Within TM, Cu3Te (Pm-3m) is found to have a mean density of states in a window of roughly ±0.2 eV centred on EF of 0.185 states/eV per atom and an average Fermi velocity of 9.924 10⁵ m/s.
GaAu (P-6m2) was studied in HSE12s, where its mean density of states in a window of roughly ±0.2 eV centred on EF equals 0.238 states/eV per atom and its average Fermi velocity equals 13.56 10⁵ m/s.
Within HSE06, CuRu4Nb3 (I4/mmm) (-3.6% (001) biaxial strain, out-of-plane dimension fixed) is found to have a mean density of states in a window of roughly ±0.2 eV centred on EF of 0.208 states/eV per atom.
AgRu3Ti4 (Pmmm) was studied in r²SCAN+D3(BJ)-ATM+SOC, where its mean density of states in a window of roughly ±0.2 eV centred on EF equals 0.660 states/eV per atom.
Ti4CO (P2/m) was studied in vdW-DF2, where its mean density of states in a window of roughly ±0.2 eV centred on EF equals 0.912 states/eV per atom.
ZnRh2Nb (P4/mmm) was studied in PBEsol, where its mean density of states in a window of roughly ±0.2 eV centred on EF equals 0.757 states/eV per atom, its average Fermi velocity equals 5.067 10⁵ m/s, its shear modulus (VRH average) equals 68.67 GPa, its aggregate Young's modulus Y (VRH) equals 186.3 GPa, its C11 equals 289.4 GPa and its C12 equals 161.0 GPa.
Ti3O4 (I4/mmm) was studied in HSE06, where its mean density of states in a window of roughly ±0.2 eV centred on EF equals 0.219 states/eV per atom.
ZrHfSe2Te2 (Pm) was studied in BEEF-vdW, where its mean density of states in a window of roughly ±0.2 eV centred on EF equals 0.191 states/eV per atom.
Within PBEsol, NbVN2 (Imm2) (+1.2% uniaxial strain along [001]) is found to have a mean density of states in a window of roughly ±0.2 eV centred on EF of 0.161 states/eV per atom, an average Fermi velocity of 2.641 10⁵ m/s, a directionally averaged resistivity–mean free path product of 48.48 10⁻¹⁶ Ω m², an energy relative to the unstrained structure of 2.196 meV/atom and a σ (uniaxial, tension positive) of 6.070 GPa.
Within WC, NiB (I41/amd) is found to have a mean density of states in a window of roughly ±0.2 eV centred on EF of 0.583 states/eV per atom.
Zr3HfGe2N2 (P3m1) (at the lattice parameters of HfZr3Sn2N2) was studied in HSE06, where its mean density of states in a window of roughly ±0.2 eV centred on EF equals 0.343 states/eV per atom.
Within r²SCAN+rVV10, SnAlAu2Sr (Imm2) is found to have a mean density of states in a window of roughly ±0.2 eV centred on EF of 0.457 states/eV per atom.